First-principles data

CaLaAsSe (R3m), (11-20) face, 12.8 Å thick by DFT-r2SCAN => ionization potential 3.9 eV
tetragonal Sr2CoOsO6 by DFT-r2SCAN => density of states within about 0.2 eV of the Fermi level 0.686 states/eV per atom, spin polarisation near the Fermi level 24.72 %, largest spin moment on one atom 2.789 μB
YIrSi3 (I4mm) by DFT-PBEsol => density of states within about 0.2 eV of the Fermi level 0.291 states/eV per atom
GaSb (R-3m), (0001) face, 14.2 Å thick by HSE12s (remark: doubtful: it includes the strain energy of another functional's geometry) => surface energy 0.8 J/m²
Cu2BiO4 (C2/c), Pb-for-Bi substitution (Pb_Bi), 1/4 substitution by DFT-HSE06 => density of states within about 0.4 eV of the Fermi level 0.072 states/eV per atom, spin polarisation near the Fermi level 89.27 %, net spin moment of the cell 3 μB, largest spin moment on one atom 0.711 μB
CaPdAgSi2 (I-4m2), (100) face, 6.3 Å thick by PET-OMAD-S (machine-learned potential) => surface energy 1.2 J/m²
CsLiTlBi (R3m) by PET-MAD-S 1.6 (machine-learned potential) => volume 37 Å³ per atom
AlP (P4_2/mnm), (001) face, 11.7 Å thick by HISS => calculated smallest direct gap 2.935 eV [experiment: bulk AlP (phase not stated): smallest direct gap 3.62 eV (77 K)]
Mg4PtCu (I422), neutral antisite Pt on the Cu sublattice (Pt_Cu), vs. pure elements, 48 atoms/cell by vdW-DF3-opt2 (remark: doubtful: it includes the strain energy of another functional's geometry) => formation energy -1.6 eV
NaAgC2 (P4/mmm), (110) surface, 13.1 Å film by PET-OMAD-S (machine-learned potential) => surface energy 0.2 J/m²
CdZn2S3 (R3m), (11-20) surface, 3.9 Å film by BLYP => ionization potential 5.7 eV
PtNi2Ag3O6 (C2/m), (010) surface, 13.5 Å film by DFT-r2SCAN => net magnetic moment 0.3 μB per atom
HfSSe (P2_1/m) by HSE06+D3(BJ) => calculated smallest direct gap 1.509 eV, median energy of the optical transitions 5.064 eV
Cs2RuO2Cl4 (I4/mmm), (101) face, 11.6 Å thick by DFT-PBEsol => surface energy 0.1 J/m²
CaMgPt2Al2 (P-3m1) by MACE-MPA-0 (machine-learned potential) => elastic constant C44 28.87 GPa, Poisson's ratio (Hill average) 0.283, longitudinal speed of sound in a polycrystal 3.901 km/s, transverse speed of sound in a polycrystal 2.146 km/s, elastic Debye temperature 265.0 K
Cs4HgP2 (R-3m), (11-20) face, 6.1 Å thick by DFT-r2SCAN => ionization potential 1.5 eV